DFT results

With r2SCAN on HSE06 geometries, we obtain for substitutional Sc on the Sn site in rutile stannic oxide (charge 0, spin 1/2, about Cs symmetry, nucleus: Sn with 6 O at 2.06 to 2.08 Å, 4.8 Å from the atom with the most spin, mean of 2 alike) (remark: the isotropic part lacks core polarization) an isotropic ¹¹⁹Sn hyperfine coupling a of 26.0 MHz and an axial ¹¹⁹Sn hyperfine coupling b (A∥ = a + 2b) of -0.34 MHz.